At the r2SCAN shifted to the HSE06 gap level, ordered GeTe<sub>0.5</sub>Se<sub>0.5</sub> (R-3m) shows an ordinary refractive index at 589 nm of 4.23 and a refractive index for 589 nm light polarised parallel to the c-axis of 4.27. According to r2SCAN+rVV10 shifted to the HSE06 gap, the sodium lithium indium bromide NaLiInBr<sub>3</sub> (P2<sub>1</sub>/m) has a n(589 nm) at 36° from c of 1.96, a refractive index along the b axis at 589 nm of 2.00 and a n (λ = 589 nm, E at 22° to a) of 2.02. At the r2SCAN shifted to the HSE06 gap level, RaPbS<sub>2</sub>O<sub>8</sub> (Pmc2<sub>1</sub>) shows a refractive index n<sub>a</sub> at 589 nm of 1.79, a refractive index along the b axis at 589 nm of 1.80 and a refractive index for 589 nm light polarised parallel to the c-axis of 1.80. According to r2SCAN+U+rVV10 shifted to the HSE06 gap, the lithium thallium molybdenum chloride LiTlMoCl<sub>6</sub> (C2) has a n (λ = 589 nm, E at 38° to a) of 1.87, a n(589 nm) at 36° from c of 1.98 and a refractive index along the b axis at 589 nm of 2.04. At the r2SCAN shifted to the HSE06 gap level, the rubidium beryllium oxide Rb<sub>2</sub>BeO<sub>2</sub> (P2<sub>1</sub>/c) shows a n (λ = 589 nm, E at 6° to a) of 1.65, a refractive index along the b axis at 589 nm of 1.67 and an index of refraction at 589 nm almost perpendicular to the ab-plane of 1.68. At the r2SCAN+rVV10 shifted to the HSE06 gap level, Cs2AmBr6 (P-3m1) shows an ordinary refractive index at 589 nm of 1.62 and a refractive index for 589 nm light polarised parallel to the c-axis of 1.96. According to r2SCAN shifted to the HSE06 gap, alpha-Rb<sub>2</sub>Al<sub>2</sub>O<sub>7</sub>B<sub>2</sub> has a refractive index along the b axis at 589 nm of 1.53, a n(589 nm) at 5° from c of 1.54 and a 589 nm index of refraction with vibration direction approximately normal to (100) of 1.55. According to r2SCAN shifted to the HSE06 gap, Bi2O3 (Pm) has a n (λ = 589 nm, E at 28° to a) of 2.37, a refractive index along the b axis at 589 nm of 2.56 and a n(589 nm) at 22° from c of 2.58. Experimentally, Bi2O3 (P21/c) has a refractive index of 2.45 (at 589 nm). According to r2SCAN+rVV10 shifted to the HSE06 gap, the neptunium tin chloride NpSnCl<sub>6</sub> (R-3) has an ordinary refractive index at 589 nm of 2.16 and a refractive index for 589 nm light polarised parallel to the c-axis of 2.20. At the r2SCAN+rVV10 shifted to the HSE06 gap level, the cesium copper vanadium selenide Cs<sub>2</sub>CuVSe<sub>4</sub> (Fddd) shows a refractive index n<sub>a</sub> at 589 nm of 2.93, a refractive index along the b axis at 589 nm of 2.58 and a refractive index for 589 nm light polarised parallel to the c-axis of 2.51. At the r2SCAN+rVV10 shifted to the HSE06 gap level, the potassium silver phosphide K<sub>5</sub>AgP<sub>2</sub> (P6<sub>3</sub>/mmc) shows an ordinary refractive index at 589 nm of 2.64 and a refractive index for 589 nm light polarised parallel to the c-axis of 3.71. According to r2SCAN+U shifted to the HSE06 gap, CaCoP4O12 (C2/c) has a n (λ = 589 nm, E at 45° to a) of 1.59, a refractive index along the b axis at 589 nm of 1.61 and a n(589 nm) at 16° from c of 1.62. At the r2SCAN shifted to the HSE06 gap with spin–orbit coupling level, BiSrSe<sub>2</sub>F (P4/nmm) shows an ordinary refractive index at 589 nm of 2.69 and a refractive index for 589 nm light polarised parallel to the c-axis of 2.91. According to r2SCAN shifted to the HSE06 gap, PdGeTeO<sub>6</sub> (P-31c) has an ordinary refractive index at 589 nm of 2.20 and a refractive index for 589 nm light polarised parallel to the c-axis of 2.24. At the r2SCAN+rVV10 shifted to the HSE06 gap level, CoSCl (Pmmn) shows a refractive index n<sub>a</sub> at 589 nm of 3.32, a refractive index along the b axis at 589 nm of 3.21 and a refractive index for 589 nm light polarised parallel to the c-axis of 2.83. At the r2SCAN shifted to the HSE06 gap level, GeO<sub>2</sub> (C2) shows a n (λ = 589 nm, E at 37° to a) of 1.59, a refractive index along the b axis at 589 nm of 1.61 and a n(589 nm) at 41° from c of 1.61. Experiment gives GeO2 (quartz type, P3121) a refractive index of 1.697 (single crystal, at 589 nm, in the basal plane).